Simulation summary

| formula | case | functional | remark | result |
|---|---|---|---|---|
| substitutional fluorine impurity (F_O) in an amorphous oxide of In and Ga in the atomic ratio 1:5 | O site, originally CN = 3 with r(O–Ga) = 1.84, 1.90, 1.98 Å | DD-PBE0 | a learned potential made the glass; not checked against measurements; one site in one model | ΔE for filling V_O with ½F2 (q = 0 → +1, EF = E_CBM, negative if favorable) -3.64 eV; ΔE for filling V_O with ½F2 (q = +2 → +1, EF = E_CBM, negative if favorable) -4.93 eV |
| clean Co(0001) | MoO2Cl2 adsorbed, A = 0.84 nm² per cell | RPBE//r2SCAN+rVV10 | not checked against measurements | adsorption energy of the intact molecule, negative when bound -0.46 eV |
| reaction 5 MoO2Br2(g) + 18 SiHCl3(g) + 18 H2(g) → Mo5Si3(s) + 5 SiBr2(g) + 10 SiO(g) + 54 HCl(g) | - | rev-vdW-DF2 | this method missed its lab check, putting depositions too far uphill | ΔE_elec of reaction 55.02 eV; Gibbs free energy of reaction at 200 °C and 1 bar partial pressure of each gas 34.50 eV; Gibbs free energy of reaction at 300 °C and 1 bar partial pressure of each gas 30.39 eV; Gibbs free energy of reaction at 400 °C and 1 bar partial pressure of each gas 26.32 eV |
| reaction Ru(acac)3* → Ru(acac)2* + acac* on Ru/Si-terminated CsCl-type RuSi(110) | acac: acetylacetonate | harmonic transition-state theory on RPBE//rev-vdW-DF2 | DFT didn't follow the whole path; the reactant is unbound in this method, so this means little | decadic logarithm of the forward rate coefficient in s⁻¹ at 200 °C 8.7; decadic logarithm of the forward rate coefficient in s⁻¹ at 300 °C 9.6; decadic logarithm of the forward rate coefficient in s⁻¹ at 400 °C 10.2 |
| InGaZnO4 with an amorphous structure | In atom (bonded to 5 O and 1 H; to 6 O without the defect; 2.19 Å from the defect) at interstitial H (charge -1; as H on metal; nearest metals In at 1.9 Å, In at 2.2 Å, Ga at 2.6 Å, Ga at 2.6 Å and Zn at 2.8 Å) | LAK on r2SCAN geometries | such values missed their lab check, which had only other elements; a learned potential made the glass; usually not the lowest form at this charge | ¹¹⁵In NQCC (C_Q) -154 MHz |
| single Ni adatom on Ni(111) under 1.5% biaxial compressive strain | - | transition-state theory on r2SCAN+rVV10 with RPBE's prefactor | not checked against measurements | site-to-site jump frequency per path along the easiest direction at 25 °C 5.5e+10 s⁻¹ |
| gaseous HCl | name: hydrogen chloride | PBE0-D3(BJ)//ωB97X-D3(BJ) | - | vertical ionization energy 12.64 eV |
| amorphous In-Ga-Zn oxide (In:Ga:Zn = 3:2:1) | O atom (bonded to 3 In and 1 Ga at 1.95 to 2.37 Å), defect-free, quenched sample 1 | HSE06 on r2SCAN geometries | such values missed their lab check; a learned potential made the glass | nuclear quadrupole coupling constant C_Q of ¹⁷O 2.27 MHz |
| SiCl2I* → SiClI* + Cl* on Ni/Si-terminated NiSi(111) | - | harmonic transition-state theory on r2SCAN+rVV10//rev-vdW-DF2 | the same calculation in rev-vdW-DF2 missed its lab check on barriers; the surface itself rearranges; a bond is so stretched that an adsorbate may be little more than its pieces | log10(k_rev/s⁻¹) at 300 °C, per site at unit coverages 1.9 |
| missing O atom near the interface of a HfSiO4 film on Si(001) | 5.7 Å deep in a-HfSiO4 on the lower Si(001) face, interface 2, 2 Si neighbours | DFT-r2SCAN | one site in one model; one charge is only metastable; not converged with the cell's size; a lower structure may be missing; the same calculation in HSE06 missed its lab check | ε(+2/0) − E_VBM, Si -0.42 eV |
| the reaction CH3CH* → CH2CH* + H* on Al-terminated Al3Ti(110) | - | rev-vdW-DF2 | - | C–H distance in the transition state, breaking bond 1.81 Å; rigid-slab imaginary frequency at the first-order saddle point, given as a positive number 317 cm^-1; q_Bader(ads) at the TS -2.11 e; ΔZPE‡ (forward) -0.16 eV |
| Si3N4/Al0.25Ga0.75N (polar faces) | N atom (bonded to 1 Al at 1.89 Å and 3 Ga at 1.95 to 1.96 Å; 5.9 Å into the Al0.25Ga0.75N from the interface at the N face (000-1) of Al0.25Ga0.75N) in a stack | DFT-HSE06 | one small model of the interface | IAO partial charge on N in the ground state -0.91 e |